| compound | case | method | remark | result |
|---|---|---|---|---|
| β-Si3N4(0001) with 6.0 OH and 6.0 NH per nm², carrying the product of O-H* + MoO2Br2 → O-MoO2Br* + HBr | reaction MoO2Br* + H2 → MoHO2* + HBr, lateral cell area 1.50 nm², under 10 Pa of gas | transition-state theory on r2SCAN+rVV10 | not checked against measurements; the reference surface relaxed to a lower form; the slab has a lower form | log10 of the first-order rate constant for desorption of the gaseous product in s⁻¹ at 250 °C 12.0; lg of the reactive collision probability at the surface at 250 °C -15.9 |
| amorphous SiO2 with 4.1 OH per nm² | reaction C4H10O3P* + H2 → BuPO3H2 + H* at a full inhibitor layer of butylphosphonic acid (bound by BuPO3H2 + OH* → PC4H10O3* + H2O; 3.4 per nm²), 1.45 nm² cell, gas at 10 Pa | transition-state theory on r2SCAN+rVV10 | this method missed its lab check on layers' densities and losses; one patch of a glass that a learned potential made; the slab has a lower form | log10 of the first-order rate constant for desorption of the gaseous product in s⁻¹ at 250 °C 7.6; lg of the reactive collision probability at the surface at 250 °C -17.0 |
| amorphous HfO$_{2}$ with 6.7×10¹⁴ OH/cm² | reaction C3H9OSi* + H* → C3H10OSi at a full inhibitor layer of (diethylamino)trimethylsilane (bound by SiMe3(NEt2) + H* → SiC3H9* + C4H11N; 2.5 per nm²), in-plane cell area 1.19 nm² | transition-state theory on r2SCAN+rVV10 | this method missed its lab check on layers' densities and losses; one patch of a glass that a learned potential made | log10 of the first-order rate constant for desorption of the gaseous product in s⁻¹ at 250 °C 10.3 |